DFT results

(benzene)(1,3-cyclohexadiene)ruthenium adsorbed on bare θ-TaN(0001), ending in Ta, coverage 1.12 per nm², intact by rev-vdW-DF2 (remark: partly dissociated, with a bond stretched by over 18%; the surface is metastable, as it has a lower form) => shortest bond from adsorbate Ru to surface Ta 2.65 Å